Computed values

Compound  Symmetry  System  Method  Result
orthorhombic Hf3SiO8(100) slab  Cmmm, orthorhombic  9.9 Å film  BLYP  calculated direct band gap 1.786 eV
hexagonal yttrium monotelluride(11-20) slab  P63/mmc, hexagonal  8.5 Å film  PBE  E_surf 0.69 J m⁻²